Relaxed structures from a DFT study of the aqueous equilibrium [Pt(OH)4(H2O)2] + C2H3N3 ⇌ [Pt(C2H3N3)(OH)4(H2O)] + H2O; ligand, in any protonation state: 1,2,4-triazole

They can include metastable forms and fragments. Learned potentials proposed many of the starting structures.

A dissolved species (2 C, 9 H, 3 N, 5 O and 1 Pt atoms, singlet), relaxed in B3LYP-D4 in a continuum of water:
20
pbc="F F F"
Pt 0.636 -0.945 0.19
C -1.172 2.705 -0.068
N -2.049 2.06 -0.885
C -1.641 0.776 -0.96
N -0.561 0.662 -0.214
N -0.257 1.865 0.35
H -1.237 3.761 0.188
H -2.119 -0.015 -1.532
O 1.698 -0.545 -1.481
O -0.518 -2.175 -0.819
O 1.879 0.383 1.268
O 1.855 -2.447 0.638
O -0.454 -1.297 1.849
H -2.861 2.465 -1.354
H 1.411 1.251 1.222
H 2.352 -1.259 -1.539
H -1.155 -2.499 -0.16
H 2.722 0.511 0.794
H 1.469 -3.231 0.216
H 0.002 -2.027 2.297

A dissolved species (2 C, 9 H, 3 N, 5 O and 1 Pt atoms, singlet), relaxed in B3LYP-D4 in a continuum of water:
20
pbc="F F F"
Pt 0.175 -0.429 -0.774
C -0.965 1.182 2.767
N 0.209 0.739 3.276
C 0.786 0.135 2.228
N 0.001 0.21 1.148
N -1.128 0.881 1.482
H -1.713 1.731 3.338
H 1.756 -0.358 2.224
O -0.646 -2.141 -0.281
O 1.003 1.442 -1.292
O 0.359 -1.043 -2.667
O 1.986 -1.134 -0.462
O -1.742 0.397 -1.022
H -0.564 -2.687 -1.081
H 2.256 -1.527 -1.308
H 1.107 1.491 -2.261
H -0.476 -0.852 -3.121
H -2.396 -0.31 -1.173
H -1.915 0.749 -0.093
H 1.906 1.525 -0.929

A dissolved species (2 C, 9 H, 3 N, 5 O and 1 Pt atoms, singlet), relaxed in B3LYP-D4 in a continuum of water:
20
pbc="F F F"
Pt 0.583 -0.988 0.155
C -1.004 2.772 0.049
N -1.911 2.215 -0.798
C -1.579 0.914 -0.926
N -0.512 0.704 -0.182
N -0.142 1.862 0.435
H -1.008 3.817 0.351
H -2.1 0.178 -1.534
O 1.685 -0.559 -1.483
O -0.682 -2.069 -0.893
O 1.876 0.215 1.318
O 1.694 -2.604 0.466
O -0.455 -1.378 1.838
H -2.695 2.686 -1.252
H 1.472 1.116 1.287
H 2.217 -1.35 -1.66
H -0.295 -2.96 -0.891
H 2.744 0.296 0.881
H 1.351 -2.991 1.288
H -1.239 -1.874 1.553

A dissolved species (2 C, 9 H, 3 N, 5 O and 1 Pt atoms, singlet), relaxed in B3LYP-D4 in a continuum of water:
20
pbc="F F F"
Pt -0.66 0.648 -0.291
C 1.753 -0.563 1.192
N 0.648 -0.763 0.412
C 0.591 -2.08 0.205
N 1.626 -2.626 0.84
N 2.372 -1.69 1.467
H 2.078 0.415 1.539
H -0.154 -2.621 -0.372
O 0.969 1.837 -0.913
O -2.152 -0.473 0.323
O -0.602 -0.265 -2.092
O -0.65 1.614 1.476
O -1.936 1.986 -1.015
H -2.947 -0.012 0.005
H 1.222 1.571 -1.817
H -1.291 1.146 2.033
H -2.136 2.577 -0.271
H -1.304 0.142 -2.622
H 1.875 -3.616 0.884
H 0.698 2.771 -0.983

A dissolved species with 12 outer waters (2 C, 33 H, 3 N, 17 O and 1 Pt atoms, singlet), relaxed in B3LYP-D4 in a continuum of water:
56
pbc="F F F"
Pt -1.086 0.375 -0.07
C 1.335 -1.11 1.065
N 0.085 -1.172 0.526
C -0.206 -2.476 0.441
N 0.831 -3.156 0.911
N 1.81 -2.312 1.309
H 1.864 -0.182 1.267
H -1.124 -2.911 0.055
O 0.588 1.292 -0.874
O -2.621 -0.561 0.773
O -1.477 -0.631 -1.772
O -0.672 1.359 1.652
O -2.254 1.865 -0.744
H -3.439 -0.146 0.433
H 0.671 1.179 -1.863
H -1.062 0.846 2.388
H -2.148 2.633 -0.151
H -1.854 0.002 -2.403
H 0.95 -4.205 1
H 0.617 2.291 -0.69
O 3.818 -5.966 1.976
H 4.409 -6.281 1.275
H 4.046 -5.009 2.097
O 4.227 -3.291 2.373
H 4.956 -2.91 1.86
H 3.405 -2.896 1.988
O 1.236 -5.826 1.14
H 2.174 -5.934 1.453
H 0.688 -6.236 1.827
O -4.745 0.915 -0.546
H -3.878 1.389 -0.669
H -5.256 1.475 0.057
O -0.03 4.798 -2.862
H -0.625 4.029 -3.065
H -0.611 5.574 -2.844
O 0.732 3.854 -0.405
H -0.03 4.023 0.197
H 0.487 4.282 -1.263
O -1.497 2.541 -3.277
H -1.774 2.312 -2.352
H -0.747 1.941 -3.462
O 1.846 2.326 2.008
H 0.95 1.913 1.912
H 1.885 2.941 1.259
O -2.059 -0.489 3.381
H -2.415 -0.57 2.454
H -2.775 -0.086 3.894
O 0.851 0.93 -3.505
H 1.688 1.246 -3.876
H 0.915 -0.059 -3.459
O 0.638 -1.711 -2.941
H -0.168 -1.368 -2.454
H 1.268 -1.948 -2.244
O -1.463 3.829 1.237
H -1.753 4.354 1.997
H -1.201 2.928 1.585

A dissolved species with 12 outer waters (2 C, 33 H, 3 N, 17 O and 1 Pt atoms, singlet), relaxed in B3LYP-D4 in a continuum of water:
56
pbc="F F F"
Pt 0.567 -0.705 0.178
C -1.166 2.853 -0.894
N -2.188 2.027 -1.242
C -1.769 0.778 -0.98
N -0.545 0.852 -0.492
N -0.152 2.153 -0.44
H -1.194 3.937 -0.983
H -2.346 -0.128 -1.132
O 2.106 -0.081 -0.972
O -0.063 -1.849 -1.312
O 1.296 0.358 1.802
O 1.671 -2.239 0.85
O -1.015 -1.263 1.315
H -3.167 2.247 -1.528
H 0.705 1.116 2.121
H 2.499 -0.871 -1.403
H -0.983 -2.104 -1.119
H 2.205 0.718 1.589
H 1.611 -2.934 0.175
H -0.68 -1.851 2.022
O 3.066 -2.229 -2.553
H 3.872 -1.998 -3.039
H 2.324 -1.996 -3.161
O -4.908 1.848 -1.571
H -5.509 2.546 -1.269
H -4.896 1.179 -0.838
O 1.441 1.269 -3.207
H 1.703 0.846 -2.343
H 2.266 1.614 -3.579
O -2.542 0.71 2.231
H -1.967 -0.057 1.934
H -2.887 0.45 3.098
O 3.72 0.935 0.865
H 4.103 0.112 1.247
H 3.251 0.595 0.05
O 0.747 -1.383 -3.844
H 0.966 -0.426 -3.821
H 0.348 -1.541 -2.95
O -2.965 -2.19 -0.246
H -3.227 -3.098 -0.032
H -2.271 -1.94 0.427
O 4.216 -1.69 1.624
H 3.291 -1.915 1.341
H 4.248 -1.904 2.568
O -4.645 -0.01 0.445
H -3.99 0.357 1.081
H -4.2 -0.828 0.128
O -0.306 2.203 2.717
H -1.184 1.771 2.553
H -0.287 2.971 2.126
O 2.27 3.435 0.406
H 1.465 2.944 0.127
H 2.891 2.734 0.673
O 0.415 -3.013 3.098
H 0.793 -2.513 3.837
H 0.997 -2.8 2.321

A dissolved species (2 C, 9 H, 3 N, 5 O and 1 Pt atoms, singlet), relaxed in B3LYP-D4 in a continuum of water:
20
pbc="F F F"
Pt 0.675 -0.468 -0.81
C -1.134 1.424 2.32
N -2.281 0.936 1.776
C -1.927 0.24 0.676
N -0.616 0.312 0.57
N -0.108 1.052 1.595
H -1.094 2.031 3.223
H -2.604 -0.283 0.004
O 2.004 -1.183 -2.1
O 0.513 1.236 -1.878
O 0.803 -2.151 0.298
O 2.236 0.379 0.337
O -0.781 -1.257 -1.87
H -3.231 1.067 2.129
H 1.774 0.83 1.085
H 1.487 -1.664 -2.767
H 1.149 1.136 -2.604
H 1.371 -2.747 -0.216
H 2.774 -0.326 0.743
H -1.012 -0.562 -2.511

A dissolved species (2 C, 9 H, 3 N, 5 O and 1 Pt atoms, singlet), relaxed in B3LYP-D4 in a continuum of water:
20
pbc="F F F"
Pt 0.535 -0.402 0.645
C -1.35 1.751 -2.229
N -1.988 0.609 -2.578
C -1.496 -0.29 -1.715
N -0.611 0.28 -0.89
N -0.507 1.593 -1.213
H -1.499 2.712 -2.72
H -1.76 -1.345 -1.665
O 1.191 1.593 0.787
O 1.639 -1.002 2.196
O 2.021 -0.793 -0.573
O -1.023 0.078 1.984
O -0.154 -2.231 0.455
H 2.144 1.673 0.598
H 1.852 -1.693 -0.898
H 0.279 -2.727 1.171
H -0.721 0.017 2.909
H 2.497 -1.264 1.825
H 0.703 2.008 0.01
H -1.751 -0.567 1.903

A dissolved species (2 C, 9 H, 3 N, 5 O and 1 Pt atoms, singlet), relaxed in B3LYP-D4 in a continuum of water:
20
pbc="F F F"
Pt 0.719 -0.534 0.731
C -2.299 0.916 -1.6
N -1.347 1.771 -2.061
C -0.204 1.47 -1.411
N -0.468 0.473 -0.591
N -1.778 0.116 -0.701
H -3.334 0.911 -1.938
H 0.756 1.964 -1.543
O 1.858 -1.566 1.99
O 0.108 0.643 2.248
O 2.223 0.682 0.378
O 1.279 -1.771 -0.765
O -0.949 -1.774 1.115
H -1.468 2.5 -2.767
H 1.716 -1.151 2.856
H 0.688 1.421 2.223
H 2.953 0.324 0.911
H 1.997 -2.315 -0.405
H -1.669 -1.405 0.549
H -0.781 -2.675 0.781

A dissolved species (2 C, 9 H, 3 N, 5 O and 1 Pt atoms, singlet), relaxed in B3LYP-D4 in a continuum of water:
20
pbc="F F F"
Pt 0.182 -1.125 -0.376
C -0.268 2.904 0.074
N -0.111 2.635 1.398
C 0.061 1.301 1.508
N 0.007 0.796 0.293
N -0.199 1.791 -0.615
H -0.426 3.901 -0.334
H 0.216 0.751 2.432
O -1.813 -1.402 -0.268
O -0.061 -0.348 -2.327
O 0.381 -2.98 -1.062
O 2.173 -0.869 -0.604
O 0.426 -1.783 1.459
H 0.58 -2.737 1.356
H -0.87 -0.693 -2.747
H -1.99 -1.684 0.643
H -0.521 -3.34 -1.07
H 2.561 -1.047 0.267
H -0.12 3.308 2.166
H -0.209 0.619 -2.194

A dissolved species with 12 outer waters (2 C, 33 H, 3 N, 17 O and 1 Pt atoms, singlet), relaxed in B3LYP-D4 in a continuum of water:
56
pbc="F F F"
Pt 0.73 0.158 -0.4
C -1.655 0.873 2.874
N -2.589 1.048 1.902
C -1.971 0.803 0.736
N -0.715 0.489 0.997
N -0.506 0.526 2.341
H -1.843 1.003 3.938
H -2.43 0.866 -0.245
O 2.145 -0.118 -1.8
O 0.07 1.83 -1.325
O 1.335 -1.481 0.609
O 2.079 1.324 0.687
O -0.544 -0.944 -1.448
H -3.558 1.438 1.966
H 2.252 0.874 1.567
H 1.96 -0.96 -2.265
H 0.72 2.074 -2.015
H 1.767 -2.125 0.011
H 2.969 1.326 0.215
H -1.002 -0.331 -2.048
O 1.107 -2.59 -2.909
H 1.535 -3.118 -2.2
H 0.389 -2.103 -2.442
O -2.396 1.876 -2.408
H -1.457 1.858 -2.076
H -2.34 2.176 -3.327
O 0.792 -5.263 0.984
H 0.345 -4.505 1.438
H 1.28 -5.726 1.682
O 2.184 -0.234 2.848
H 2.078 -0.917 2.141
H 1.248 0.022 3.001
O -0.393 -2.979 1.918
H 0.244 -2.35 1.459
H -0.401 -2.717 2.85
O -4.906 2.402 1.387
H -5.246 3.062 2.01
H -4.388 2.919 0.713
O 2.334 -3.779 -0.721
H 1.852 -4.396 -0.114
H 3.267 -4.039 -0.686
O -2.367 -2.456 -0.009
H -1.812 -2.688 0.765
H -1.764 -1.891 -0.545
O 4.267 1.061 -0.759
H 3.667 0.454 -1.268
H 4.908 0.485 -0.314
O 2.057 2.051 -3.383
H 2.193 1.199 -2.89
H 2.816 2.603 -3.141
O -3.321 3.66 -0.451
H -2.428 3.787 -0.053
H -3.133 3.048 -1.2
O -0.641 3.822 0.37
H -0.474 3.493 1.265
H -0.314 3.1 -0.232

A dissolved species with 12 outer waters (2 C, 33 H, 3 N, 17 O and 1 Pt atoms, singlet), relaxed in B3LYP-D4 in a continuum of water:
56
pbc="F F F"
Pt -0.079 -0.152 0.619
C -2.937 0.47 -2.257
N -1.872 0.515 -3.092
C -0.831 0.293 -2.276
N -1.246 0.133 -1.018
N -2.6 0.245 -0.993
H -3.97 0.614 -2.572
H 0.214 0.257 -2.572
O 0.727 1.74 0.408
O 1.09 -0.423 2.247
O 1.336 -0.883 -0.567
O -1.503 0.711 1.862
O -0.898 -1.958 0.847
H 1.49 1.726 -0.252
H 1.093 -1.803 -0.809
H -0.529 -2.34 1.669
H -1.128 0.851 2.786
H 2.015 -0.533 1.949
H 0.039 2.413 0.06
H -2.304 0.115 1.922
O -3.513 2.641 0.38
H -3.531 2.563 1.346
H -3.322 1.733 0.063
O 0.616 -3.62 -0.745
H -0.072 -3.167 -0.202
H 1.307 -3.852 -0.089
O 3.526 -1.306 0.921
H 2.773 -1.162 0.289
H 3.447 -2.255 1.15
O -3.429 -1.078 1.423
H -3.495 -0.634 0.55
H -2.638 -1.654 1.283
O 2.531 -3.926 1.36
H 1.904 -3.687 2.085
H 2.936 -4.765 1.626
O -0.169 0.961 4.107
H 0.144 1.869 4.246
H 0.53 0.515 3.558
O 0.658 -2.898 3.07
H 0.482 -3.01 4.016
H 0.865 -1.931 2.926
O -1.284 3.511 -3.191
H -0.468 3.714 -3.673
H -1.481 2.584 -3.419
O -0.982 3.489 -0.423
H -1.055 3.499 -1.407
H -1.884 3.252 -0.103
O 2.65 1.372 -1.346
H 2.296 0.455 -1.356
H 3.508 1.29 -0.865
O 4.983 0.867 0.098
H 4.608 0.041 0.484
H 5.106 1.463 0.852
O -1.858 0.711 -5.877
H -1.866 0.617 -4.888
H -1.931 -0.195 -6.212
